DFT results

We ran rMS-RPBEl on Al6 Cu1 Ru3 (P3m1, trigonal) and found that its theoretical band-gap energy is 0.0 eV.